DFT results

Crystal  Case  Theory  Remark  Result
Ru(C6H6)(CHD)/O3/H2 thermal ALD process for Ru on Ru(10-15)  doses: 10 Pa for 2 s then 100 Pa for 10 s then 100 Pa for 10 s, with 5 s purges, chd: 1,3-cyclohexadiene  a mean-field microkinetic model on rev-vdW-DF2 (worse than guessing on published processes)  this model missed its lab check; every site acts as a step edge in the model; the precursor already loosens a ligand as it lands; the model has no sink for the precursor's carbon, so any that stays limits growth; unlimited, CVD-like growth from an endless supply of gas, with solid C favoured  net growth per cycle of ruthenium at a deposition temperature of 400 °C 63 atoms/nm²
RuF5–purge–SiH4–purge–H2–purge sequence for thermal atomic layer deposition of RuSi on RuSi(110) (CsCl prototype, Ru/Si surface termination)  doses: 10 Pa for 2 s then 100 Pa for 10 s then 100 Pa for 10 s, with 5 s purges  a mean-field microkinetic model on r2SCAN+rVV10//rev-vdW-DF2 (worse than guessing on published processes)  this model missed its lab check; some by-products' volatility is assumed; saturation is unsure, as dense layers rebuild the surface; self-limited growth, off the film's composition; the amount may depend on the film's assumed reach  net growth per cycle of ruthenium at a deposition temperature of 100 °C 10 atoms/nm²; net growth per cycle of silicon at a deposition temperature of 100 °C 16 atoms/nm²; net growth per cycle of ruthenium at a deposition temperature of 200 °C 12 atoms/nm²; net growth per cycle of silicon at a deposition temperature of 200 °C 17 atoms/nm²; net growth per cycle of ruthenium at a deposition temperature of 300 °C 11 atoms/nm²; net growth per cycle of silicon at a deposition temperature of 300 °C 16 atoms/nm²